First-principles data

formula; case; method; bond length from Ce to the ligand's O [Å]; shortest bond length from Ce to water [Å]; longest bond length from Ce to water [Å]
Ce(H2PO2)(H2O)7²⁺ (aq); "dodecahedral, doublet, ligand bound by 1 O; ligand, in any protonation state: hypophosphite"; B3LYP-D4/C-PCM with no outer waters; 2.427; 2.565; 2.630